DFT results

PBEsol ΔSCF on r2SCAN+rVV10 geometries gives a surface Al atom (bonded to 3 N, and to N of the adsorbate; level with the adsorbate-free surface's top heavy atom) beside reacted SiMe3(NHSiMe3) (split into C5H16NSi2 (on Al and N) and CH3 (on Al)) on bare AlN(101̄0) surface (adsorbate coverage of 0.59 per nm²) (remark: its lab check passed, but had no case like this; other products may be lower) an Al 2p3/2 CLS relative to the substrate component of 0.28 eV.
PBE0-D3(BJ)//ωB97X-D3(BJ) gives Ti(CH₃)(NH₂)Cl₂ + NH₃ → Ti(CH₃)(NH₂)₂Cl + HCl (gas-phase protonolysis) (remark: the same calculation in ωB97M-V missed its lab check on transition metals' reaction enthalpies) a ΔH of reaction at 298 K of 85.3 kJ mol⁻¹.
RPBE//r2SCAN+rVV10 predicts that the ligand transfer F* + SiCl3(CH3) → Cl* + SiFCl2(CH3), which hands Cl to a top Mg atom (originally bonded to 5 F) on MgF₂ (110) (lateral cell area of 1.58 nm²) (remark: not checked against measurements) has a pre-reaction adsorption energy, negative for a bound state of 0.06 eV and a reaction energy from the separated reactants to the adsorbed products, before desorption of 0.63 eV.
RPBE on r2SCAN+rVV10 geometries predicts that a shorted PbZr₀.₅Ti₀.₅O₃-based FeCAP (P4mm phase, (001) orientation) with Cr(001) electrodes (17 cation planes thick, ending in (Zr,Ti)O2, ordered alloy, bcc Cr strained to fit the film, abrupt single-domain model) (remark: not checked against measurements; carriers spilled into the film in r2SCAN+rVV10, so barriers and fields reflect a pinned band edge, not the interface) has an E⊥ in the film (normal to the film plane, negative if opposing P) of -1.8 MV/cm.
PBE0-D3(BJ) on r2SCAN+rVV10 geometries predicts that the reaction In-O + H2 → In-H + H-O of one molecule with one In-O bond in amorphous InGaZnO4 (at one 2.2 Å bond picked for a low transition state, with the attacked In bonded to 5 O, and the leaving O to 2 Zn and 2 In at angles of 103°, 104° and 105° to the bond) (remark: the same calculation in r2SCAN+rVV10 missed its lab check on reaction energies; a learned potential made the glass; other bonds change too; the search is unsure in glasses with a metal; reducing the cations instead may be far more favourable; includes a lasting rearrangement of the glass) has an overall reaction energy from the free gas molecule and guest-free glass to the product (negative if downhill) of -0.14 eV.
PBEsol on HSE06 geometries gives the (V(C) + Be(C)) complex in cubic diamond (carbon) (charge +1, spin 1/2, about Cs symmetry, nucleus: C with 4 C at 1.54 to 1.57 Å, 2.44 Å from the atom with the most spin) (remark: may not be the lowest state of this charge) a ¹³C isotropic hyperfine parameter a_iso of 8.27 MHz, a b(¹³C) (where A∥ = a + 2b) of 2.41 MHz and a Voronoi spin population of the atom of 0.018 electrons.
ωB97X-D3(BJ) gives the gas-phase reaction of RuH₂(PF₃)₃ with SiH₂Cl₂ giving the oxidative-addition product RuH₂(SiH₂Cl)Cl(PF₃)₃ (remark: an atom bridges the metal and another atom in the product) a r(Si···Cl) in the product (cleaved bond) of 2.68 Å, a Si-Cl Mayer BO (cleaved bond, product) of 0.25, a newly formed Ru–Si bond distance in the product of 2.45 Å, a Mayer bond index for the Ru-Si bond formed in the product of 0.55, a newly formed Ru–Cl bond distance in the product of 2.40 Å and a Mayer bond index for the Ru-Cl bond formed in the product of 0.75.
r2SCAN+rVV10 on rescaled rev-vdW-DF2 geometries predicts that one Zr atom filling a single Al vacancy 4.2 Å beneath the Al/Ni-terminated (110) facet of NiAl (remark: the same calculation in rev-vdW-DF2 missed its lab check on pure metals) has a reaction energy ΔE for host + Zr(s) → Zr-substituted host + Al(s) of 1.25 eV.
r²SCAN predicts that an O atom (bonded to 3 Ga and 1 Zn; 3.18 Å from the defect) at interstitial H (charge -1; as a hydroxyl; nearest metals Ga at 2.4 Å, Ga at 2.5 Å, Ga at 2.6 Å, Ga at 2.8 Å and Zn at 3.0 Å) in amorphous Ga-Zn oxide (Ga:Zn = 2:1) (remark: not checked against measurements; a learned potential made the glass; metals trap two of the electrons; includes a lasting rearrangement of the glass; without the cell's charged background, about 0.2 eV higher per unit of positive charge; with the core hole its sign may differ) has an initial-state ΔBE(O 1s) vs. the O mean in the defect-free film of 0.74 eV and a ΔEB(O 1s, initial state) with respect to the same site in the defect-free cell of -0.46 eV.
r2SCAN+rVV10 gives the reaction O-Zr(OMe)3* + H2O → O-Zr(OH)(OMe)2* + MeOH (co-reactant's ligand exchange; following O-H* + Zr(OMe)4 → O-Zr(OMe)3* + MeOH; the grafted Zr is bonded to two O of the surface) on monoclinic ZrO₂(1̄11) bearing 4.5 bridging OH per nm² (hydroxylated) (periodic cell with a 1.33 nm² cross section) (remark: this method missed its lab check on barriers; a higher saddle may lie on the way; the barrier may be largely the molecule's release from another site) an activation energy from the adsorbed state of 0.87 eV, a ΔETS (vs. separated reactants) of -0.28 eV, a reverse barrier height measured from the adsorbed product state of 0.32 eV and an overall energy barrier including desorption (largest rise from any state to a subsequent one) of 1.30 eV.
r²SCAN gives the bound Br–vacancy pair, with the vacancy on the N site, in cubic tungsten mononitride in No. 221 (Br with 4 W and 8 N neighbors, including N vacancy formation, chemical potentials from gaseous Br₂ for Br and the pure element for N) (remark: not checked against measurements; the small cell strains the trapped impurity, raising its energy) a dissolution energy neglecting zero-point vibrations of 5.40 eV and a dissolution energy including zero-point vibrational energy of 5.44 eV.
LAK + Landauer transport gives Sn at the Σ5 (001) twist grain boundary in bcc Mo (substituting for Mo, 1.01 solute atoms per nm²) (remark: the same calculation in r2SCAN missed its lab check on pure metals' clean boundaries; may not be converged) a ΔRA relative to the clean boundary of 0 fΩ m², a specific resistance of 1.19 fΩ m², a mean electron reflection probability of 58.7 % and a specific Landauer conductance (per unit area) of 0.4938 ×10¹⁵ S/m².